With HSE12, we obtain for monoclinic La₃AuO₆ in P2/m an optical transition energy (median) of 9.891 eV. Calculations on orthorhombic MgPdF₄ in Cmmm with r2SCAN yield a formation energy from the elements of -2.42 eV atom⁻¹. With PBEsol, we obtain for a neutral Ti-on-Au antisite (next to 2 Au, 2 Ti and 8 Zn) in TiAu2Zn2 in Cmcm (30-atom cell, from the pure elements) a formation energy E_f of 0.80 eV. Calculations on a vanadium dopant on a Mo site (site 2 of 2) in rhombohedral Ca₃MoO₆ in R3̄ (1-in-4 replacement) with r2SCAN yield a cell length a of 9.314 Å, a length of lattice vector c of 10.95 Å, a mean distance between the dopant and its 6 nearest neighbours of 1.888 Å and a volume change per atom of -0.578 %. Calculations on a (112̄0)-oriented rhombohedral ordered PbSe₀.₄Te₀.₆ surface in R3̄m (thickness t = 8.9 Å) with r2SCAN+rVV10 yield an ionization energy of 4.90 eV. With MACE-MPA-0 (machine-learned potential), we obtain for Fe substituting for Si (site 3 of 3) in 6H-SiC in P63mc (1 in 24) an energy of substitution of 2.83 eV. With optPBE-vdW, we obtain for rhombohedral Ca₂LuSbO₆ in R3̄ a hole conductivity effective mass (directional harmonic mean) of 1.637 m_e. With PET-OMAD-S (machine-learned potential), we obtain for rhombohedral Ti₂InS in R3m (remark: without LO-TO splitting) a highest Γ-point phonon frequency of 416 cm-1. Calculations on neutral Cu in an interstitial position in rhombohedral K₃InCl₆ in R3̄ (30-atom supercell, referenced to the pure elements) with PBEsol+D3(BJ) (remark: doubtful: it includes the strain energy of another functional's geometry) yield a formation energy E_f of 1.94 eV. With PBEsol, we obtain for cubic Ca₆Sn₂O in Fm3̄m a lowest zone-centre optic mode frequency (negative when imaginary) of 35.29 cm-1. Calculations on Sb substituting for Pb in MgPbSn2Te4 in P2/m (1 in 4) with PBEsol (remark: doubtful: it includes the strain energy of another functional's geometry) yield an energy of substitution of 0.92 eV. With PBEsol, we obtain for PbSnO3 in R3c a bulk elastic modulus of 131 GPa.